## CsGeAsTe3 in P21/m
r2SCAN+rVV10 results
calculated direct band gap: 1.00 eV
calculated Eg (with SOC): 0.86 eV

## Sr3NiAu in C2/m
DFT (r2SCAN) results
average volume per atom: 34.8 A^3/atom

## YMg2Si2 in I4/mmm
DFT (r2SCAN) results
minimum Si–Si interatomic distance: 2.34 angstrom
dNN(Mg–Si): 2.70 angstrom
dNN(Y–Si): 3.18 angstrom

## Ti5NbNi4 in P4/mmm
DFT (r2SCAN) results
ε″ (interband, 3 eV): 19
ε″ (interband, 5 eV): 11